Calculated properties

When EtOH adsorbed on bare Re(0001) (coverage 0.95 per nm², intact) is calculated with rev-vdW-DF2, the shortest bond from adsorbate O to surface Re is 2.32 Å.